Simulation summary

## Nb3Ag2 [#139]
PBEsol results
lowest optical phonon at the zone centre (negative if imaginary): 110.7 cm⁻¹
resistivity from phonons at 300 K (in the basal plane): 20.30 μΩ cm
resistivity from phonons at 300 K (along c): 25.33 μΩ cm
electron-phonon coupling constant λ: 0.483
electrons' mean free path at 300 K: 5.854 nm

## InTaO4 [#65], [010]–[100] shear strain: +4.5%
LDA results
mean electronic relative permittivity: 5.095
long-wavelength refractive index (mean over directions): 2.257

## Mg2ScTaO6 [#146], ε_biax = +1.5% in the (0001) plane
r²SCAN+rVV10 results
computed smallest direct gap: 5.032 eV

## Fr2KYI6 [Fm-3m]
PBEsol results
volume: 49 Å³/atom